r²SCAN+rVV10 gives the cesium lithium plutonium chloride CsLiPuCl4 (P21/m) an electron density-of-states effective mass of 15 m_0, an effective density of states at the conduction band edge at 300 K of 1.4e+21 per cm³, an energy of the next same-spin conduction band above the lowest conduction band of 0.00 eV, a separation between Ec↑ and Ec↓ of 0.82 eV, a density of states effective mass of holes of 18 m_0 and an effective density of states in the valence band at 300 K of 1.9e+21 per cm³. r²SCAN+rVV10 predicts that the cesium neodymium dysprosium telluride Cs3NdDy2Te6 (C2/m) has an electron density-of-states effective mass of 1.2 m_0, an effective density of states at the conduction band edge at 300 K of 3.3e+19 per cm³, a ΔE to next CB of 0.27 eV, a mh* of 0.54 m_0, a density of states effective mass of holes of 1.1 m_0 and an effective density of states in the valence band at 300 K of 2.8e+19 per cm³. DFT (r2SCAN) predicts that NASICON-type RbSn2(PO4)3 has an electron density-of-states effective mass of 0.52 m_0, an effective density of states at the conduction band edge at 300 K of 9.5e+18 per cm³, a ΔE to next CB of 0.74 eV, a mh* of 19 m_0, a density of states effective mass of holes of 23 m_0 and an effective density of states in the valence band at 300 K of 2.7e+21 per cm³. DFT (r2SCAN) gives MgZn7O8 (Cm) an electron density-of-states effective mass of 0.23 m_0, an effective density of states at the conduction band edge at 300 K of 2.7e+18 per cm³, a ΔE to next CB of 4.45 eV, a mh* of 2.1 m_0, a density of states effective mass of holes of 3.1 m_0 and an effective density of states in the valence band at 300 K of 1.4e+20 per cm³. DFT (r2SCAN) gives the lithium silver fluoride Li2AgF6 (P42/mnm) an electron density-of-states effective mass of 32 m_0, an effective density of states at the conduction band edge at 300 K of 4.5e+21 per cm³, an energy of the next same-spin conduction band above the lowest conduction band of 0.00 eV, a mh* of 2.8 m_0, a density of states effective mass of holes of 15 m_0 and an effective density of states in the valence band at 300 K of 1.5e+21 per cm³. r²SCAN+rVV10 gives C20H15FN2O2 (P-1) an electron density-of-states effective mass of 12 m_0, an effective density of states at the conduction band edge at 300 K of 1.1e+21 per cm³, a ΔE to next CB of 0.00 eV, a mh* of 9.6 m_0, a density of states effective mass of holes of 5.6 m_0 and an effective density of states in the valence band at 300 K of 3.4e+20 per cm³. DFT (r2SCAN) gives LaPd2F11 (I4/mcm) an electron density-of-states effective mass of 2.2 m_0, an effective density of states at the conduction band edge at 300 K of 8.1e+19 per cm³, a ΔE to next CB of 0.00 eV, a mh* of 4.4 m_0, a density of states effective mass of holes of 5.2 m_0 and an effective density of states in the valence band at 300 K of 2.9e+20 per cm³. r²SCAN+rVV10 predicts that C4H20I8N2O4Sb2 (P21/c) has an electron density-of-states effective mass of 6.5 m_0, an effective density of states at the conduction band edge at 300 K of 4.2e+20 per cm³, a ΔE to next CB of 0.00 eV, a mh* of 0.63 m_0, a density of states effective mass of holes of 0.59 m_0 and an effective density of states in the valence band at 300 K of 1.2e+19 per cm³. r²SCAN+rVV10 gives the indium gallium selenide InGaSe3 (Cc) an electron density-of-states effective mass of 0.16 m_0, an effective density of states at the conduction band edge at 300 K of 1.6e+18 per cm³, a ΔE to next CB of 0.70 eV, a mh* of 0.62 m_0, a density of states effective mass of holes of 0.99 m_0 and an effective density of states in the valence band at 300 K of 2.5e+19 per cm³. DFT (r2SCAN) gives Rb2TiSi6O15 (Cc) an electron density-of-states effective mass of 21 m_0, an effective density of states at the conduction band edge at 300 K of 2.4e+21 per cm³, a ΔE to next CB of 0.00 eV, a mh* of 10 m_0, a density of states effective mass of holes of 12 m_0 and an effective density of states in the valence band at 300 K of 9.9e+20 per cm³. DFT (r2SCAN) predicts that YBi2O4At (P4/mmm) has an electron density-of-states effective mass of 0.20 m_0, an effective density of states at the conduction band edge at 300 K of 2.3e+18 per cm³, a ΔE to next CB of 2.02 eV, a mh* of 0.51 m_0, a density of states effective mass of holes of 2.6 m_0 and an effective density of states in the valence band at 300 K of 1.1e+20 per cm³. r²SCAN+U+rVV10 gives the cesium lead manganese chloride CsPbMnCl6 (P1) an electron density-of-states effective mass of 3.0 m_0, an effective density of states at the conduction band edge at 300 K of 1.3e+20 per cm³, an energy of the next same-spin conduction band above the lowest conduction band of 3.00 eV, a separation between Ec↑ and Ec↓ of 2.42 eV, a mh* of 2.8 m_0 and a density of states effective mass of holes of 4.6 m_0.